Compound & Symmetry & System & Functional & Result \\
\hline
RuSb$_{2}$Te(001) & P2$_{1}$/c, #14 & - & r2SCAN meta-GGA & surface formation energy 0.82 J m-2 \\
Ti$_{2}$NbC$_{2}$ & C2/c, #15 & - & r2SCAN meta-GGA & bulk modulus K 194 GPa \\
Pt$_{4}$Cu$_{3}$Sn & R$\bar{3}$m, #166 & - & a learned potential, quasi-harmonic to first order, on a structure that the potential relaxed and DFT didn't & direction-averaged linear CTE at 300 K (MLIP) 11.0 10⁻⁶/K; MLIP-predicted mean CLTE, 300 K to 1000 K 11.2 10⁻⁶/K; thermodynamic Grüneisen parameter at 300 K computed with a machine-learned interatomic potential 2.43; thermal pressure coefficient at 300 K from a machine-learning potential 6.71 MPa/K; lattice thermal expansion coefficient (1/a)(da/dT) at 300 K with an ML potential 10.1 10⁻⁶/K; linear thermal expansion coefficient along the b axis at 300 K from a machine-learned potential 10.1 10⁻⁶/K \\
ordered In$_{0.5}$Ga$_{0.5}$Te & R3m, #160 & temperature: 300 & r²SCAN+rVV10 & c-axis phonon thermal conductivity κ$_{ph}$ at T = 300 K (Boltzmann transport equation, r²SCAN meta-GGA) 1.26 W/mK \\